First-principles data

* FeP3O11 (space group C2/c): r2SCAN+U number of electrons in occupied 3d states per Fe atom 5.5, Fe 3d-band center vs. VBM (occupied states) -6.04 eV, number of electrons in occupied 3p states per P atom 1.1, P 3p-band center vs. VBM (occupied states) -5.77 eV, number of electrons in occupied 2p states per O atom 4.8, O 2p-band center vs. VBM (occupied states) -3.39 eV